Computed values

| crystal | symmetry | system | method | result |
|---|---|---|---|---|
| NiPd₅ | P4/mmm | - | PET-OMat-S (machine-learned potential) | lowest optical phonon at the zone centre (negative if imaginary) 72.05 cm⁻¹ |
| ZrLaBa₂O₆ | C2/m | -2.4% uniaxial strain along [010], other dimensions held | MACE-MPA-0 (machine-learned potential) | lowest optical phonon at the zone centre (negative if imaginary) 46.55 cm⁻¹ |
| AlIr₂Mn | Fm-3m | on the lattice of MnCo2Al | DFT (PBEsol) | lowest optical phonon at the zone centre (negative if imaginary) 222.7 cm⁻¹ |
| VAlO₄ | F-43m | -1% biaxial strain in the (001) plane | r2SCAN meta-GGA | lowest optical phonon at the zone centre (negative if imaginary) -53.51 cm⁻¹ |
| Al₂In₂PAs₃ | P3m1 | -2.4% biaxial strain in the (10-10) plane | PET-MAD-S 1.6 (machine-learned potential) | lowest optical phonon at the zone centre (negative if imaginary) 40.46 cm⁻¹ |
| Al₂Zn₄Ag | C2/m | - | PET-OMAD-S (machine-learned potential) | lowest optical phonon at the zone centre (negative if imaginary) -61.94 cm⁻¹ |
| Ca2BN2H | R-3m | - | DFT (PBEsol) | lowest optical phonon at the zone centre (negative if imaginary) 74.58 cm⁻¹; mean electronic relative permittivity 3.875; long-wavelength refractive index (mean over directions) 1.968; birefringence (extraordinary less ordinary index) 0.077 |
| Ti₂SiGe | Amm2 | - | PET-OMAD-S (machine-learned potential) | lowest optical phonon at the zone centre (negative if imaginary) 151.7 cm⁻¹ |